When a neutral titanium monovacancy (VTi) in cubic TiZr<sub>3</sub>C<sub>4</sub> in Pm-3m (32 atoms/cell) is calculated with DFT (r2SCAN), the N(E) within ~0.4 eV of E<sub>F</sub> is 0.283 states/eV per atom.

We ran DFT (r2SCAN) on vanadium incorporated on the rhenium sublattice in trigonal ReTiSi in P31m (on 1 of 9 sublattice sites) and found that its N(E) within ~0.4 eV of E<sub>F</sub> is 0.392 states/eV per atom.

We ran WC on geversite (platinum diantimonide) and found that its N(E) within ~0.4 eV of E<sub>F</sub> is 0.188 states/eV per atom.

When Sc3InAl2Sb6 in P4mm is calculated with DFT (r2SCAN), the N(E) within ~0.4 eV of E<sub>F</sub> is 0.385 states/eV per atom.

When a neutral Hf-on-Ti antisite (site 2 of 2) in HfTi2TaSi8 in Pm (24-atom cell) is calculated with DFT-PBEsol, the N(E) within ~0.4 eV of E<sub>F</sub> is 0.350 states/eV per atom.

We ran DFT-PBE on neutral interstitial boron (B<sub>i</sub>) in L12 Co<sub>3</sub>W (32 atoms/cell) and found that its N(E) within ~0.4 eV of E<sub>F</sub> is 0.788 states/eV per atom, its spin polarization near the Fermi level is -5.84 %, its net spin magnetization integrated over the cell is 3.024 Bohr magnetons and its largest local spin magnetic moment μ<sub>spin</sub> is 0.224 Bohr magnetons.

We ran LAK on monoclinic AlPt<sub>2</sub>Co<sub>3</sub> in P2/m and found that its N(E) within ~0.4 eV of E<sub>F</sub> is 0.551 states/eV per atom, its spin polarization near the Fermi level is -51.83 % and its largest local spin magnetic moment μ<sub>spin</sub> is 2.206 Bohr magnetons.

When hexagonal InPdLu in P-62m is calculated with DFT-PBEsol, the N(E) within ~0.4 eV of E<sub>F</sub> is 0.562 states/eV per atom.

We ran AM05 on alpha-calcium and found that its N(E) within ~0.4 eV of E<sub>F</sub> is 1.168 states/eV per atom, its direction-averaged ω<sub>p</sub> is 4.205 eV and its mean ρ<sub>0</sub> × λ over crystal directions is 12.13 10⁻¹⁶ Ω m².

When carbon incorporated on the nitrogen sublattice (CN) (next to 4 Ta and 2 W) in orthorhombic WTaN<sub>2</sub> in Pmc2<sub>1</sub> (dopant: C, 6.25%) is calculated with DFT-PBE, the N(E) within ~0.4 eV of E<sub>F</sub> is 0.365 states/eV per atom.

When a neutral Zr-on-Ir antisite in Zr2Ir in I4/mcm (24-atom cell) is calculated with DFT (LDA), the N(E) within ~0.4 eV of E<sub>F</sub> is 1.149 states/eV per atom.

We ran rev-vdW-DF2 on a neutral palladium monovacancy (VPd) in monoclinic Ni<sub>3</sub>PdGe<sub>2</sub>Si<sub>2</sub> in Pm (32 atoms/cell) and found that its N(E) within ~0.4 eV of E<sub>F</sub> is 0.313 states/eV per atom.

We ran DFT-PBE on arsenic incorporated on the silicon sublattice (AsSi) (site 5 of 6) in monoclinic Ti<sub>2</sub>ZrHfSi<sub>8</sub> in Cm (on 1 of 16 sublattice sites) and found that its N(E) within ~0.4 eV of E<sub>F</sub> is 0.344 states/eV per atom.

When lead incorporated on the titanium sublattice (PbTi) (site 1 of 2) in monoclinic Ti<sub>3</sub>ZrN<sub>4</sub> in C2/m (dopant: Pb, 8.33%) is calculated with DFT (r2SCAN), the N(E) within ~0.4 eV of E<sub>F</sub> is 0.367 states/eV per atom.

We ran DFT (r2SCAN) on tetragonal AlCuRuCo in I-4m2 and found that its N(E) within ~0.4 eV of E<sub>F</sub> is 0.592 states/eV per atom, its spin polarization near the Fermi level is -24.11 % and its largest local spin magnetic moment μ<sub>spin</sub> is 1.818 Bohr magnetons.

When tetragonal Al<sub>2</sub>RhRu in P4/mmm is calculated with DFT (r2SCAN) (remark: doubtful), the N(E) within ~0.4 eV of E<sub>F</sub> is 0.360 states/eV per atom.